At the RPBE at r²SCAN's lattice level, interstitial O next to interstitial O in monoclinic ZrO2 in P21/c (charge +2, C1 symmetry) shows a mean distance from O to 2 O neighbours (for the defect's O with the shorter distance to its nearest O) of 1.512 Å and a bond length O-O (the 2nd shortest at the defect) of 1.491 Å. According to HSE06 at r²SCAN's lattice, Al_Ga-O_i in InGaZnO4 in #10 (Ga and Zn arranged in rows, defect of C1 symmetry in the +2 charge state) has an average distance between the defect O atom and 2 neighboring O atoms of 1.421 Å and a ⟨d(Al–O)⟩ over 3 O neighbors of the defect Al of 1.788 Å.